DFT results

Zn2GeO4 (zinc germanate) in R-3, rhombohedral, -2% uniaxial strain along [0001] by PET-OMAD-S+D3(BJ) (machine-learned potential) -> lowest optical phonon frequency at Γ (imaginary shown as negative) 56.22 cm-1
VTiSi in P4/nmm, tetragonal by SevenNet-0 (machine-learned potential) -> lowest optical phonon frequency at Γ (imaginary shown as negative) 154.0 cm-1
USi3 (uranium trisilicide) in Pm-3m, cubic, +0.5% biaxial strain in the (001) plane by DFT-r2SCAN -> lowest optical phonon frequency at Γ (imaginary shown as negative) 171.8 cm-1
CuCo2Mo in I4/mmm, tetragonal by DFT-HSE06 -> lowest optical phonon frequency at Γ (imaginary shown as negative) 155.7 cm-1
AuRuMn2Sb2 in P-4m2, tetragonal by MACE-MPA-0 (machine-learned potential) -> lowest optical phonon frequency at Γ (imaginary shown as negative) 69.73 cm-1
ZnSiPBi in Cc, monoclinic by DFT-r2SCAN -> lowest optical phonon frequency at Γ (imaginary shown as negative) 57.48 cm-1
NiY3 in Cmcm, orthorhombic by MACE-MPA-0 (machine-learned potential) -> lowest optical phonon frequency at Γ (imaginary shown as negative) 25.18 cm-1
Ni3Cu3Co2 in Pm, monoclinic by EAM (force field) -> lowest optical phonon frequency at Γ (imaginary shown as negative) 128.8 cm-1
kotulskite (palladium monotelluride) by DFT-HSE06 -> lowest optical phonon frequency at Γ (imaginary shown as negative) 76.68 cm-1
Ga2B3N5 in Cm, monoclinic by PET-MAD-S 1.6 (machine-learned potential) -> lowest optical phonon frequency at Γ (imaginary shown as negative) 162.2 cm-1
Be3Zn3S4Te2 in P3m1 by PET-OMat-S (machine-learned potential) -> lowest optical phonon frequency at Γ (imaginary shown as negative) 36.37 cm-1
La3RuSi in Pm-3m by DFT-PBEsol -> lowest optical phonon frequency at Γ (imaginary shown as negative) -38.35 cm-1